Computed values

monoclinic Sc5Ga (space group Cm, No. 8); r2SCAN; V_zz(Ga): 11.6 ×10²¹ V/m²; Ga-site field-gradient asymmetry parameter: 0.46; absolute value of eQV_zz/h at the gallium nucleus: 47.8 MHz; highest ν_NQR(Ga): 24.7 MHz
triclinic Cr2Ni9Ir (space group P-1, No. 2); r2SCAN; ΔE_f: 0.02 eV/atom
orthorhombic SrTe3S6 (space group Cmc2_1, No. 36); r²SCAN+rVV10 shifted to the HSE06 gap; static refractive index n(0): 3.36; ε_∞: 11.3; 589 nm refractive index: 4.34; birefringence in the long-wavelength limit: 0.590; optical anisotropy Δn (589 nm): 1.256; direct absorption onset at α = 1 μm⁻¹: 1.48 eV
orthorhombic CaCuZn2 (space group Cmcm, No. 63); r2SCAN; ΔE_f: -0.24 eV/atom
tetragonal YAg2Si2 (space group I4/mmm, No. 139); r2SCAN; calculated energy band gap: 0.00 eV
monoclinic La2NiCu2 (space group C2/m, No. 12); r2SCAN; worst-axis resistivity scaling figure of merit ρ_0 × λ: 29.2 ×10⁻¹⁶ Ω m²
tetragonal MgGaSn2 (space group P4/mmm, No. 123); r2SCAN; mean atoms-in-molecules (AIM) charge on Mg: 1.45 e; mean atoms-in-molecules (AIM) charge on Ga: 0.05 e; mean atoms-in-molecules (AIM) charge on Sn: -0.75 e
Mg3IrIn3 (space group P63/mmc); r2SCAN (remark: metallic, and in good metals electrons carry most of the heat); bulk modulus divided by modulus of rigidity: 2.22; longitudinal sound velocity: 3.53 km s⁻¹; transverse elastic wave velocity v_t: 1.88 km s⁻¹; average elastic wave velocity v_m: 2.10 km s⁻¹; Debye characteristic temperature: 227 K; minimum phonon thermal conductivity: 0.54 W/m-K
orthorhombic MoRh2B4 (space group Immm, No. 71); r2SCAN; bulk modulus: 318 GPa
YFe2Si2 (space group I4/mmm); r2SCAN; imaginary part of the interband dielectric function at 0.5 eV: 40; imaginary part of the interband dielectric function at 0.75 eV: 31; imaginary part of the interband dielectric function at 1 eV: 25; imaginary part of the interband dielectric function at 1.25 eV: 22; imaginary part of the interband dielectric function at 1.5 eV: 20; imaginary part of the interband dielectric function at 2 eV: 15
tetragonal Y2AuAl2 (space group P4/mbm, No. 127); r2SCAN; mean atoms-in-molecules (AIM) charge on Y: 1.48 e; mean atoms-in-molecules (AIM) charge on Au: -2.57 e; mean atoms-in-molecules (AIM) charge on Al: -0.19 e
cubic LaYMgZn (space group F-43m, No. 216); r2SCAN; average Bader volume of La: 28.4 Å^3; average Bader volume of Y: 21.6 Å^3; average Bader volume of Mg: 25.2 Å^3; average Bader volume of Zn: 32.2 Å^3